Calculated properties

[PBEsol ΔSCF on r2SCAN+rVV10 geometries] Ge(100)-(2×1):H with H–Ge–Ge–H dimers, surface Ge atom (bonded to 3 Ge, and to O of the adsorbate; 0.1 Å below the adsorbate-free surface's top heavy atom) beside reacted O3 (turned into HO3 (with H from the slab, on Ge)), areal coverage of 0.78 per square nanometer (remark: a 3p hole stands in for the 3d one; other products may be lower): core-level Ge 3d5/2 binding energy (from the vacuum level of the adsorbate-free surface, calibrated to one measured line) = 34.12 eV, core-level Ge 3d5/2 binding-energy shift (relative to the substrate's own line) = 0.41 eV